The band of the Ga-N stretch of N bonded to three Ga and Hf (mixed with the antisymmetric Hf-N stretch of N bonded to three Ga and Hf; symmetric Ga-N stretch of N bonded to three Ga and Hf; the lower in wavenumber of 2 such; one mode per cell) at the reacting site after the step HfCl4 → HfCl3* + Cl* on bare GaN(10-10) (lateral cell size 1.0 nm²) was studied in PBEsol (remark: not checked against measurements; the product may have lower forms), where its IR intensity per cell with the field normal to the surface equals 1.2 km/mol. Within rev-vdW-DF2, cyclo-CH(SiI)CHCHCHCH_ads at the Co/Si-terminated CoSi2(110) surface (remark: this method missed its lab check) is found to have a formation energy relative to HI(g), SiH4(g), CH4(g) and H2(g) of 3.47 eV. Within HSE06 ΔSCF on r²SCAN geometries, the Mg_Hf–Mg_Hf pair in baddeleyite-type hafnium dioxide (charge -2, atom: Mg with 6 O at 2.05 to 2.32 Å, part of the defect) (remark: such values missed their lab check, which had only other elements; the frozen core may make Mg's shifts 10 to 20% too large) is found to have a ΔE_B(Mg 2p) relative to Mg_Hf (q = -2) of 0.15 eV. A C atom (in a molecule with no bond to the surface; bonded to H, 2 C and Zr; one of 5 alike) of intact adsorbed ZrCp(NMe2)3 on α-cristobalite SiO2(101) slab with single (Q3) silanols at a coverage of 4.9 nm⁻² (coverage 0.61 × 10¹⁴ cm⁻²) was studied in r²SCAN on r²SCAN+rVV10 geometries (remark: at best metastable, as a reacted form is lower), where its ground-state q_Bader(C) equals -0.28 e, its Bader charge of C with the core hole (hole charge included) equals -1.29 e, its adsorbate Bader electron gain in the core-hole state (overstates charge transfer) equals 0.06 and its highest minus lowest initial-state C 1s core-level shift (CLS) among like atoms equals 0.10 eV. Within r²SCAN+rVV10, the band of the skeletal bend at C bonded to O, two Ru and W (mixed with the Ru-O stretch of O bonded to C and Ru; one mode per cell) at the reacting site after the step W(CO)5* → W(CO)4* + CO* (earlier: W(CO)6 dissociates at its bond to CO) on clean Ru(0001) (lateral cell size 1.0 nm²) (remark: not checked against measurements; the product may have lower forms) is found to have an IR intensity per cell with the field normal to the surface of 0.6 km/mol. The Rh_i defect in tungsten disilicide (I4/mmm, #139) was studied in PBEsol on r²SCAN geometries (remark: not checked against measurements; may not be converged with the cell's size), where its solution energy of Rh relative to bulk Rh equals 3.83 eV. A Cl atom (bonded to Ta; Cl-Ta 2.22 Å) of intact adsorbed TaCl5 on bare β-Si3N4 (0001) surface (coverage 0.67 × 10¹⁴ cm⁻²) was studied in HSE06 ΔSCF on r²SCAN+rVV10 geometries (remark: its lab check passed, but had no case like this; the surface is metastable, as it has a lower form; partly dissociated, with a bond stretched by over 18%; less sure, as electrons probably drifted into a level that the hole pulls down), where its binding energy E_b of the chlorine 2p3/2 level with respect to the vacuum level of the surface without adsorbates (calibrated to one measured line) equals 205.59 eV. Within PBEsol on HSE06 geometries, the V_Ga–F_O pair in β-gallia (charge 0, spin 1, on the Ga site with 4 O at a mean 1.84 Å and the O site with 3 Ga at a mean 1.91 Å, about C1 symmetry, nucleus: F with 2 Ga at 1.95 to 1.97 Å, part of the defect, 7.39 Å from the atom with the most spin) is found to have a Voronoi spin population of the atom of 0.001 electrons. Within transition-state theory on rev-vdW-DF2//r²SCAN+rVV10, the reaction Si-H* + TaCl5 → Si-Cl* + TaHCl4 (ligand's swap with surface hydrogen) on H-saturated Si(100)-2×1 (two H per dimer, one on each Si) (periodic cell with a 1.18 nm² cross section) (remark: not checked against measurements) is found to have a log10 surface reaction rate constant (s⁻¹, from the adsorbed state, 300 °C) of 3.9 and a log10 surface reaction rate constant (s⁻¹, from the adsorbed state, 400 °C) of 5.1. perovskite-type SrZrO3 in which 1 Sr are replaced by La and 1 Sr by K, per 8 formula units (most stable configuration found, stress-free, Pm symmetry, pseudocubic setting (a ≤ b ≤ c)) was studied in LDA (remark: not checked against measurements), where its lattice parameter along the a axis equals 4.052 Å, its cell length b equals 4.054 Å, its c-axis length equals 4.066 Å, its cell volume per formula unit equals 66.78 Å³, its mean octahedron–anion–octahedron bond angle equals 154.7 degrees and its maximum deviation from 90° of the angles between lattice vectors equals 0.6 degrees. A Zn atom (neighbours O at 1.88, 1.99 and 2.01 Å; nearest metal Ga at 2.70 Å; 1.94 Å from the defect) at an O vacancy with one H 3.4 Å away (charge 0; as H on metal; the missing O was bonded to 1 Ga and 3 Zn; the metals nearest to the vacant site are Ga at 1.6 Å, Zn at 1.9 Å, Zn at 2.4 Å, Zn at 2.5 Å and Zn at 3.3 Å) in a-GaZnO (Ga:Zn = 1:5) was studied in r²SCAN (remark: not checked against measurements; a learned potential made the glass; the structure isn't a minimum in HSE06; the isotropic part lacks core polarization; this form is never the stable one in HSE06), where its Fermi contact term a_iso for ⁶⁷Zn equals 130 MHz, its zinc-67 principal hyperfine parameter A of smallest magnitude equals 118 MHz, its intermediate-magnitude principal component of the zinc-67 hyperfine interaction equals 122 MHz and its largest-magnitude principal component of the zinc-67 hyperfine interaction equals 150 MHz. The etch step *AlF + *O + HF(g) + HF(g) → *AlF-F + *O-H + HF(g) (HF splitting its H-F bond over AlF and O, with a second HF as the proton's relay) on amorphous Al2O3 with an areal fluorine density of 7.2 atoms/nm² (site with one Al atom bonded in the initial state to F at 1.78 Å and to O at 1.80, 1.88, 1.88 and 1.88 Å, surface supercell of 1.11 nm²) was studied in rev-vdW-DF2//r²SCAN+rVV10 (remark: not checked against measurements; one patch of a glass that a learned potential made; one site of one small amorphous model; the surface is metastable, as it has a lower form), where its co-adsorption energy of the two reactant molecules (negative if bound) equals -2.00 eV, its ΣE(isolated products) − ΣE(isolated reactants) equals -1.02 eV and its energy of reaction from infinitely separated reactants to surface-bound products prior to desorption equals -1.83 eV. Within LAK on r²SCAN geometries, an O atom (bonded to 3 In; 3.46 Å from the defect) at interstitial H (charge -1; as H on metal; nearest metals Zn at 1.6 Å, In at 1.9 Å, Ga at 2.5 Å, Ga at 3.0 Å and Ga at 3.4 Å) in amorphous In-Ga-Zn oxide (In:Ga:Zn = 1:1:2) (remark: such values missed their lab check; a learned potential made the glass; usually not the lowest form at this charge; includes a lasting rearrangement of the glass) is found to have a C_Q (e²qQ/h) of ¹⁷O of 4.81 MHz. an extra Pt atom in amorphous Ni60Nb40 (relaxed from the largest voids, mean over sites) was studied in RPBE on r²SCAN geometries (remark: not checked against measurements; a learned potential made the glass), where its solution energy referenced to bulk Pt equals -0.52 eV and its saddle-point solution energy of the lowest-barrier hop vs. bulk Pt equals 0.84 eV. Interstitial C next to interstitial O in 4H-SiC (P63mc) (4H polytype, charge -2, C1 symmetry, local vibrational mode: the 4th highest of 4 found about its light atoms, in a phonon gap) was studied in r²SCAN (remark: its lab check passed, but had no case like this), where its harmonic frequency equals 661 cm⁻¹, its harmonic frequency with ¹³C substituted for ¹²C at the defect C atom equals 659 cm⁻¹ and its ω_harm (¹⁶O→¹⁸O at defect O) equals 660 cm⁻¹. gaseous RuOBr (name: bromooxoruthenium) was studied in G0W0@ωB97X-D3(BJ)//ωB97X-D3(BJ) (remark: not checked against measurements; a ground state's spin is unsure), where its BE of occupied level 13 (levels counted from the highest, degeneracies grouped) equals 13.3 eV, its BE of occupied level 14 (levels counted from the highest, degeneracies grouped) equals 14.0 eV, its BE of occupied level 15 (levels counted from the highest, degeneracies grouped) equals 14.8 eV, its BE of occupied level 16 (levels counted from the highest, degeneracies grouped) equals 15.1 eV, its BE of occupied level 17 (levels counted from the highest, degeneracies grouped) equals 23.6 eV and its BE of occupied level 18 (levels counted from the highest, degeneracies grouped) equals 28.0 eV. gaseous ZnMe(OPh) (name: methyl(phenoxo)zinc) was studied in binary-encounter-Bethe (BEB) theory on G0W0 levels//ωB97X-D3(BJ) (remark: not checked against measurements), where its total ionisation cross section σ_ion for 8 eV electrons equals 0.0103 Å², its total ionisation cross section σ_ion for 10 eV electrons equals 0.576 Å², its total ionisation cross section σ_ion for 12 eV electrons equals 1.53 Å², its total ionisation cross section σ_ion for 15 eV electrons equals 3.77 Å², its total ionisation cross section σ_ion for 20 eV electrons equals 8.15 Å² and its total ionisation cross section σ_ion for 30 eV electrons equals 14.6 Å². Li on Mg's site in MgO (Fm-3m) (charge 0, spin 1/2, about C4v symmetry, nucleus: Mg with 6 O at 2.06 to 2.14 Å, 2.14 Å from the atom with the most spin, mean of 4 alike) was studied in r²SCAN on HSE06 geometries (remark: HSE06, which gave the structure, may spread the hole too far), where its ²⁵Mg quadrupolar coupling constant C_Q equals 1.24 MHz and its Voronoi spin population of the atom equals -0.004 electrons. Within r²SCAN, a Zn atom (bonded to 4 O; 3.59 Å from the defect) at an O vacancy holding one H (charge +1; as H on metal; the missing O was bonded to 1 In, 1 Ga and 1 Zn; nearest metals Zn at 1.8 Å, In at 2.0 Å, Ga at 2.5 Å, Ga at 3.3 Å and In at 3.7 Å) in InGaZnO4 quenched into the amorphous state at 3 K ps⁻¹ (remark: not checked against measurements; a learned potential made the glass; without the cell's charged background, about 0.2 eV higher per unit of positive charge; with the core hole its sign may differ) is found to have an initial-state Zn 1s core-level binding energy shift relative to the Zn average in the defect-free film of 0.12 eV and a Zn 1s binding energy shift without final-state effects, relative to the same atom in the absence of the defect of -0.07 eV. Within transition-state theory on r²SCAN+rVV10, the ligand transfer F* + Zn(C2H5)2 → C2H5* + ZnF(C2H5), which hands C2H5 to a top Zr atom (originally bonded to 5 F and 3 O) on fluorinated m-ZrO2(-111) with 18.0 F/nm² (lateral cell area of 1.33 nm²) (remark: this method missed its lab check on barriers; the products lie above the transition state; the starting site has a lower form; the surface is metastable, as it has a lower form) is found to have a log10 r (r in s⁻¹ per free site) from the gas phase at 1 Torr, 150 °C of -3.5, a log10 r (r in s⁻¹ per free site) from the gas phase at 1 Torr, 250 °C of -3.0, a log10 r (r in s⁻¹ per free site) from the gas phase at 1 Torr, 350 °C of -2.6, a log10 k_ads→TS (s⁻¹) at 150 °C, adsorbed state as reactant of 2.5, a log10 k_ads→TS (s⁻¹) at 250 °C, adsorbed state as reactant of 4.2 and a log10 k_ads→TS (s⁻¹) at 350 °C, adsorbed state as reactant of 5.4. the N_O centre near the interface of Al2O3-capped Al0.25Ga0.75N(0001) (Al2O3/Al0.25Ga0.75N interface #2 (N-polar, (000-1)), 2.9 Å on the amorphous Al2O3 side, bonded to 3 Al) was studied in HSE06 (remark: one site in one model; a metastable level; its depth differs with its charge; this method missed its lab check), where its (+1/0) charge transition level above the VBM of Al0.25Ga0.75N equals 0.31 eV, its E_C − E_t (+1/0, Al0.25Ga0.75N) equals 3.40 eV, its E_t − E_v (+1/0), a-Al2O3 equals 1.11 eV and its (+1/0) charge transition level below the CBM of amorphous Al2O3 equals 4.32 eV. Within r²SCAN, the P_i defect in rhodium aluminide (Pm-3m, #221) (most stable position, P coordination: 2 Al + 4 Rh, P source: P2(g)) (remark: not checked against measurements; the small cell strains the interstitial, raising its energy) is found to have a solution energy without ZPE correction of 4.91 eV and a heat of solution with zero-point correction of 4.96 eV. the bimolecular gas-phase insertion step SiF2 + RuOF4 → RuO(SiF3)F3 was studied in CCSD(T)//ωB97X-D3(BJ) (remark: the same calculation in ωB97M-V missed its lab check on transition metals' reaction enthalpies; a species has a lower, rearranged form), where its molar reaction enthalpy Δ_rH at T = 298 K equals -366.2 kJ mol⁻¹. Within r²SCAN molecular dynamics, the recoil ejection of H from the surface of HF/Ge(100) at a coverage of 1.6 HF per nm² (starting from the clean p(2×2) buckled-dimer surface) (single recoil event of 3.278 eV, H knocked outward at 0° to the surface normal, starting 0.15 Å below the highest atom, 1 H-Ge bond to the substrate, 1.28 nm² supercell at 0 K) is found to have a change in potential energy ΔU at t = 2.28 fs of 1.04 eV, a change in potential energy ΔU at t = 5.35 fs of 2.32 eV, a change in potential energy ΔU at t = 9.99 fs of 2.81 eV and a change in potential energy ΔU at t = 16.62 fs of 3.02 eV. An O atom (bonded to 3 In and 1 Ga; 2.18 Å from the defect) at an O vacancy (charge +2; the missing O was bonded to 3 In and 1 Ga; nearest metals In at 2.0 Å, In at 2.1 Å, Ga at 2.3 Å, In at 2.5 Å and Ga at 3.3 Å) in amorphous In-Ga oxide (In:Ga = 1:1) was studied in LAK on r²SCAN geometries (remark: such values missed their lab check; a learned potential made the glass), where its C_Q (e²qQ/h) of ¹⁷O equals 2.66 MHz. An O atom (bonded to 3 Ga; 3.58 Å from the defect) at an O vacancy with one H 4.0 Å away (charge -1; as H on metal; the missing O was bonded to 2 In and 2 Zn; the metals nearest to the vacant site are In at 1.3 Å, In at 1.7 Å, In at 2.8 Å, Zn at 3.8 Å and Ga at 3.8 Å) in amorphous multicomponent oxide with In, Ga and Zn cations in a mole ratio of 3:1:2 was studied in LAK on r²SCAN geometries (remark: such values missed their lab check; a learned potential made the glass; metals trap two of the electrons, and in HSE06 such forms are almost never as stable as charge +1), where its C_Q (e²qQ/h) of ¹⁷O equals 5.53 MHz.